Calculations on Ag dissolved in Al at 500 K with r²SCAN yield a free energy of segregation to grain boundaries of -0.221 eV, a segregation energy at the deepest site of -0.273 eV and a volume added per dissolved atom of 1.89 Å³.
Calculations on Pd dissolved in Cu at 650 K with r²SCAN yield a free energy of segregation to grain boundaries of -0.186 eV, a segregation energy at the deepest site of -0.374 eV and a volume added per dissolved atom of 4.03 Å³.
With r²SCAN, we obtain for Li in Cu at 700 K a free energy of segregation to grain boundaries of -0.241 eV, a segregation energy at the deepest site of -0.238 eV and a volume added per dissolved atom of 0.374 Å³.
With r²SCAN, we obtain for Si dissolved in Cu at 850 K a free energy of segregation to grain boundaries of -0.407 eV, a segregation energy at the deepest site of -0.515 eV and a volume added per dissolved atom of 0.768 Å³.